First-principles data

Calculations on the removal of one surface atom as GaCl3(g) on GaN(10-10) with one NH2 on each top Ga and one H on each top N, after 6.1 NH2 per nm² are replaced by Cl (0.99 nm² surface cell) with HSE06//r2SCAN+rVV10 (remark: not checked against measurements; an upper bound) yield a removal energy at the easiest site found, with any ligands taken from the surface of 5.21 eV.